Calculated properties

At the r2SCAN+U and HSE06 level, triclinic ZnCr2VO6 (space group P1) shows a strongest IR peak position of 488 cm^-1, an integrated IR intensity (strongest peak) of 1267 km/mol, an infrared intensity sum of 9295 km/mol and a maximum polar LO phonon wavenumber of 777 cm^-1. According to PBEsol+U, LuVO3 (space group Pnma) has a strongest IR peak position of 473 cm^-1, an integrated IR intensity (strongest peak) of 815 km/mol, an infrared intensity sum of 4340 km/mol and a maximum polar LO phonon wavenumber of 669 cm^-1. According to r2SCAN+rVV10 and r2SCAN, orthorhombic Ba2ZnS3 (space group Pnma) has a strongest IR peak position of 163 cm^-1, an integrated IR intensity (strongest peak) of 390 km/mol, an infrared intensity sum of 2052 km/mol and a maximum polar LO phonon wavenumber of 328 cm^-1. According to r2SCAN meta-GGA, monoclinic Na2HPO4 (disodium phosphate) (space group P21/c) has a strongest IR peak position of 2665 cm^-1, an integrated IR intensity (strongest peak) of 2358 km/mol, an infrared intensity sum of 6678 km/mol and a maximum polar LO phonon wavenumber of 2772 cm^-1. At the r2SCAN and HSE06 level, trigonal Gd2O2Se (gadolinium oxyselenide) (space group P-3m1) shows a strongest IR peak position of 331 cm^-1, an integrated IR intensity (strongest peak) of 2048 km/mol, an infrared intensity sum of 3656 km/mol and a maximum polar LO phonon wavenumber of 551 cm^-1. According to r2SCAN+rVV10 and r2SCAN, orthorhombic CsGaBr4 (cesium tetrabromogallate) (space group Pnma) has a strongest IR peak position of 265 cm^-1, an integrated IR intensity (strongest peak) of 126 km/mol, an infrared intensity sum of 452 km/mol and a maximum polar LO phonon wavenumber of 301 cm^-1. According to r2SCAN meta-GGA, cubic Y2(CO3)3 (yttrium carbonate) (space group I213) has a strongest IR peak position of 1485 cm^-1, an integrated IR intensity (strongest peak) of 4045 km/mol, an infrared intensity sum of 10712 km/mol and a maximum polar LO phonon wavenumber of 1592 cm^-1. At the r2SCAN meta-GGA level, monoclinic BaCaPdO3 (space group C2/m) shows a strongest IR peak position of 624 cm^-1, an integrated IR intensity (strongest peak) of 1205 km/mol, an infrared intensity sum of 4297 km/mol and a maximum polar LO phonon wavenumber of 710 cm^-1. According to r2SCAN meta-GGA, GeB3 (space group Imma) has a strongest IR peak position of 901 cm^-1, an integrated IR intensity (strongest peak) of 220 km/mol, an infrared intensity sum of 537 km/mol and a maximum polar LO phonon wavenumber of 1050 cm^-1. According to r2SCAN meta-GGA, Rb2SbF5 (space group Cmcm) has a strongest IR peak position of 353 cm^-1, an integrated IR intensity (strongest peak) of 502 km/mol, an infrared intensity sum of 1727 km/mol and a maximum polar LO phonon wavenumber of 559 cm^-1. At the r2SCAN meta-GGA level, monoclinic NaC2O3N2H3 (space group P21/m) shows a strongest IR peak position of 3153 cm^-1, an integrated IR intensity (strongest peak) of 5382 km/mol, an infrared intensity sum of 10025 km/mol and a maximum polar LO phonon wavenumber of 3260 cm^-1. According to r2SCAN+U and PBEsol+U, tetragonal Cu2FeSnS4 (CFTS) (space group P-42m) has a strongest IR peak position of 329 cm^-1, an integrated IR intensity (strongest peak) of 661 km/mol, an infrared intensity sum of 1564 km/mol and a maximum polar LO phonon wavenumber of 344 cm^-1. At the r2SCAN and HSE06 level, trigonal SrGeIrO6 (space group P-31c) shows a strongest IR peak position of 502 cm^-1, an integrated IR intensity (strongest peak) of 3756 km/mol, an infrared intensity sum of 7539 km/mol and a maximum polar LO phonon wavenumber of 716 cm^-1. According to r2SCAN and HSE06, Gd3Ga5O12 garnet has a strongest IR peak position of 308 cm^-1, an integrated IR intensity (strongest peak) of 4667 km/mol, an infrared intensity sum of 13843 km/mol and a maximum polar LO phonon wavenumber of 707 cm^-1. According to r2SCAN+U+rVV10 and HSE06, TlMo2O2Cl7 (space group Pmmn) has a strongest IR peak position of 1034 cm^-1, an integrated IR intensity (strongest peak) of 651 km/mol, an infrared intensity sum of 2234 km/mol and a maximum polar LO phonon wavenumber of 1050 cm^-1. At the r2SCAN+rVV10 and r2SCAN level, orthorhombic Ba2CdSe3 (space group Pnma) shows a strongest IR peak position of 114 cm^-1, an integrated IR intensity (strongest peak) of 227 km/mol, an infrared intensity sum of 1077 km/mol and a maximum polar LO phonon wavenumber of 204 cm^-1. According to PBEsol+U, AgF2 (space group Cmce) has a strongest IR peak position of 424 cm^-1, an integrated IR intensity (strongest peak) of 307 km/mol, an infrared intensity sum of 726 km/mol and a maximum polar LO phonon wavenumber of 498 cm^-1. According to r2SCAN meta-GGA, CaBi2HfO6 (space group R3) has a strongest IR peak position of 280 cm^-1, an integrated IR intensity (strongest peak) of 1826 km/mol, an infrared intensity sum of 10178 km/mol and a maximum polar LO phonon wavenumber of 660 cm^-1. According to r2SCAN and HSE06, tetragonal ScTaNbO6 (space group P42nm) has a strongest IR peak position of 176 cm^-1, an integrated IR intensity (strongest peak) of 3682 km/mol, an infrared intensity sum of 15078 km/mol and a maximum polar LO phonon wavenumber of 825 cm^-1. At the r2SCAN+U and HSE06 level, CaCoTeO5 (space group C2/c) shows a strongest IR peak position of 266 cm^-1, an integrated IR intensity (strongest peak) of 909 km/mol, an infrared intensity sum of 5359 km/mol and a maximum polar LO phonon wavenumber of 796 cm^-1. According to r2SCAN and HSE06, triclinic BaCuP2O7 (space group P-1) has a strongest IR peak position of 1040 cm^-1, an integrated IR intensity (strongest peak) of 1436 km/mol, an infrared intensity sum of 6978 km/mol and a maximum polar LO phonon wavenumber of 1251 cm^-1. As measured, BAs (zinc blende, F-43m) has a zone-centre LO phonon of 714 cm⁻¹ (Raman scattering). According to r2SCAN meta-GGA, wurtzite boron arsenide has a strongest IR peak position of 696 cm^-1, an integrated IR intensity (strongest peak) of 32.2 km/mol, an infrared intensity sum of 47.8 km/mol and a maximum polar LO phonon wavenumber of 699 cm^-1. According to r2SCAN+U and HSE06, monoclinic Sr4MoO6 (space group C2/c) has a strongest IR peak position of 261 cm^-1, an integrated IR intensity (strongest peak) of 1155 km/mol, an infrared intensity sum of 8311 km/mol and a maximum polar LO phonon wavenumber of 593 cm^-1. According to r2SCAN meta-GGA, monoclinic Ca2MgN2 (space group P21/c) has a strongest IR peak position of 423 cm^-1, an integrated IR intensity (strongest peak) of 768 km/mol, an infrared intensity sum of 4443 km/mol and a maximum polar LO phonon wavenumber of 598 cm^-1.